Simulation summary

Within r²SCAN ΔSCF on r²SCAN+rVV10 geometries, a Cl atom (in AlClHO; bonded to Al; accepting an H bond from O) of the adsorbed product of the step O-AlMeCl* + H2O → O-AlCl(OH)* + CH4 (earlier: AlMe2Cl monomer binds at O-H and loses Me as CH4) on hydroxylated hexagonal La2O3(0001), with 10.0 OH per nm² (coverage 0.83 per nm²) (remark: not checked against measurements; one of several forms of this termination; the surface is metastable, as it has a lower form; the product may have lower forms) is found to have an initial-state part of the Cl 2p3/2 shift (relative to Cl bonded to Al in gaseous AlMe2Cl) of -1.29 eV.

A Cl atom (in Cl3Si; bonded to Si) of the adsorbed product of the step SiCl4 → SiCl3* + Cl* on clean W(110) (adsorbate coverage of 0.88 per nm²) was studied in r²SCAN ΔSCF on r²SCAN+rVV10 geometries (remark: not checked against measurements; the product may have lower forms), where its Cl 2p3/2 BE shift, initial-state part (adsorbate-free surface WF added, reference: Cl bonded to Si in gas-phase SiCl₄) equals -0.36 eV.

A Cl atom (bonded to Cl) of intact adsorbed Cl2 on pristine GaN(101̄0) (adsorbate coverage of 1.01 per nm²) was studied in r²SCAN ΔSCF on r²SCAN+rVV10 geometries (remark: not checked against measurements; at best metastable, as a reacted form is lower), where its initial-state (IS) contribution to the Cl 2p3/2 core-electron binding energy (CEBE) shift from Cl bound to another Cl atom in gaseous Cl₂ equals -2.22 eV.